DFT results

hexagonal SiO2 in P6222 (uniaxial strain ε = -0.5% along [0001]) was studied in PBE+D3 (remark: doubtful), where its harmonic mean of the directional hole effective masses equals 2.755 mₑ. Within rSCAN, monoclinic LuInTa2O8 in P2 ((001) biaxial strain, ε∥ = +3%, ε⊥ = 0) (remark: doubtful) is found to have a harmonic mean of the directional hole effective masses of 1.901 mₑ. RbLuS2 in R-3m was studied in revPBE+D3(BJ), where its harmonic mean of the directional hole effective masses equals 0.513 mₑ. Within GFN1-xTB (tight binding), orthorhombic W3MoS8 in Pmm2 ((010) biaxial strain, ε∥ = +1.6%, ε⊥ = 0) is found to have a harmonic mean of the directional hole effective masses of 0.824 mₑ, an E_strain of 6.122 meV atom⁻¹ and an average in-plane stress (tensile positive) of 3.468 GPa. CdZn4S5 in R3m (+1% uniaxial strain along [0001]) was studied in DFT (LDA), where its harmonic mean of the directional hole effective masses equals 0.519 mₑ. Within DFT-PBE, LiTlCl3 in Fm-3m is found to have a harmonic mean of the directional hole effective masses of 0.581 mₑ. orthorhombic Pb2SSe in Amm2 was studied in rev-vdW-DF2, where its harmonic mean of the directional hole effective masses equals 0.221 mₑ. ZnAl2O4 spinel was studied in rSCAN (remark: doubtful), where its harmonic mean of the directional hole effective masses equals 0.937 mₑ.